DFT results

formula & space group & system & expt. & theory & calculated band gap [eV] \\
\hline
Ca2SnGeCl8 & P-1 & - & - & r2SCAN+rVV10 & 3.07 \\
MAX-phase Ti₂AlN & - & - & band gap = 0 eV (MAX phase, a metal, no gap) & LDA & 0.00 \\
InGaAl₂N₄ & P4̄2m & +2% biaxial strain in the (001) plane, other dimensions held & - & r2SCAN & 2.16 \\
CdAl4P4S & R3m & - & - & BEEF-vdW & 2.03 \\